Computed values

Within PBEsol on rescaled r2SCAN geometries, a free-standing (110) nanofilm (thickness 0.75 nm) of CoSi2 (space group Fm-3m, No. 225) (slab of 4 atomic layers, ordered H adlayer (5 atoms/nm²) on the top surface, 300 K, transport along [1-10]) (remark: not checked against measurements) is found to have a ballistic-limit G/W of 6.56 G₀/nm, a Sharvin conductance per unit area of 0.676 ×10¹⁵ S/m², a Sharvin conductance per unit area relative to the bulk value of 0.841, a conductivity normalised by its bulk value at the same constant τ of 0.475 and a fraction of the adsorbate-free film's ballistic conductance along the same lattice direction of 0.898. Within RPBE on rescaled r2SCAN geometries, a free-standing (110) nanofilm (thickness 0.63 nm) of AlRh (space group Pm-3m, No. 221) (3 ML, T = 300 K, I ∥ [001]) (remark: not checked against measurements) is found to have a G_ball/W (ΔEF = -0.2 eV) of 5.83 G₀/nm, a G_ball/W (ΔEF = -0.1 eV) of 6.14 G₀/nm, a G_ball/W (ΔEF = +0.1 eV) of 6.95 G₀/nm and a G_ball/W (ΔEF = +0.2 eV) of 7.00 G₀/nm.